First-principles data

* MgMnV4O8 in Imm2, orthorhombic: PBE+U a-axis lattice constant 5.967 Å, unit cell dimension b 6.108 Å, lattice parameter c 8.723 Å
* ordered Mg0.5Cd0.5Cl2, nanosheet: HSE06 calculated min. direct gap 5.409 eV
* ordered W0.25Mo0.75N in P6_3mc, hexagonal, 5 GPa: r²SCAN volume change -1.354 %
* AuInSn2 in P4mm, tetragonal: PBEsol lowest Γ-point phonon frequency excluding acoustic modes (imaginary reported as negative) 33.67 cm-1
* niobium monophosphide in I4_1md, tetragonal, 5 GPa: PBEsol lowest Γ-point phonon frequency excluding acoustic modes (imaginary reported as negative) 187.5 cm-1
* WReS4 in P-6m2: PBE electronic density of states near the Fermi level (within about 0.2 eV) 0.513 states/eV per atom, spin polarization around the Fermi energy 20.46 %, max. atomic spin moment m_s 0.427 μ_B
* ordered AlP0.5As0.5 in P3m1, trigonal, with the lattice vectors of Ga2PAs: PBE static dielectric constant κ 11.0
* CdSn3O4, nanosheet, uniaxial strain of +2% in the sheet plane, transverse to the shortest primitive vector: PBEsol (remark: doubtful) hole effective mass (harmonic mean over directions) 3.490 m0